DFT results

With r2SCAN+SOC, we obtain for Mg4RhNi (space group P4/mmm) a volume per atom of 16.7 Å3/atom. With HSE06, we obtain for cubic Sr2Ge (strontium germanide) (space group Fm-3m) a calculated electronic band gap of 0.77 eV. Calculations on MgHfNiPd (space group Cmm2) with optB88-vdW (remark: doubtful: it includes the strain energy of another functional's geometry) yield a formation energy of -0.55 eV atom⁻¹. With PBEsol, we obtain for tetragonal Ba2 H2 Se1 (space group I4/mmm) a second-order elastic constant C13 of 22.38 GPa, a second-order elastic constant C33 of 61.40 GPa, a second-order elastic constant C44 of 14.99 GPa, a Poisson's ratio νH in the Hill approximation of 0.289, a vL (polycrystal) of 3.500 km/s and an aggregate shear-wave velocity VS of 1.908 km/s. With r2SCAN, we obtain for Pb4HgSTe4 (space group R3m) (remark: without LO-TO splitting) a highest optical phonon frequency at Γ of 188 1/cm. With r2SCAN+D3(BJ), we obtain for trigonal Pt3 S3 Se1 Te2 (space group P3m1) (+2.4% biaxial strain parallel to (0001), zero out-of-plane strain) an average DOS within approximately ±0.2 eV of the Fermi level of 0.370 states/eV per atom, a strain energy per atom of 17.20 meV atom⁻¹ and an average of the two in-plane principal stresses (tension taken as positive) of 5.305 GPa. Calculations on orthorhombic Al4ZrTiO10 (aluminum zirconium titanium oxide) (space group Amm2) with r2SCAN+D3(BJ)-ATM yield a formation energy of -3.35 eV atom⁻¹. With PBEsol, we obtain for trigonal Zr-Ni-Cu-Al compound ZrNiCuAl (space group P-3m1) a bulk elastic modulus of 150 GPa. Calculations on cubic NbFeP (niobium iron phosphide) (space group F-43m) (constrained to the NbFeAs lattice) with r2SCAN yield a largest single-site spin moment (m_max) of 0.000 μ_B. Calculations on orthorhombic KHg2AlS4 (potassium mercury aluminum sulfide) (space group I222) with PET-MAD-S 1.6 (machine-learned potential) yield a G_Hill of 13.32 GPa, a polycrystalline Young's modulus (Hill) of 34.06 GPa, a Poisson's ratio νH in the Hill approximation of 0.279, a vL (polycrystal) of 3.027 km/s, an aggregate shear-wave velocity VS of 1.677 km/s and a ΘD (elastic) of 187.5 K. With HISS, we obtain for tetragonal LaScS2 (lanthanum scandium sulfide) (space group P4/mmm) a ΘD (elastic) of 351.5 K. Calculations on orthorhombic AuSi (gold silicide) (space group Pnma) with HSE06 yield a formation energy of 0.18 eV atom⁻¹.